We ran DD-PBE0 on HSE06 geometries on Ge-site Mg (Mg(Ge)) in alpha-quartz germania (charge +1, spin 3/2, about C2 symmetry, nucleus: Ge with 4 O at 1.72 to 1.82 Å, 1.82 Å from the atom with the most spin, mean of 2 alike) (remark: a lower, rearranged state exists; the ground state is unsure) and found that its nuclear quadrupole coupling constant CQ of ⁷³Ge is -50.9 MHz and its atomic spin population (Voronoi partitioning) is -0.011 electrons.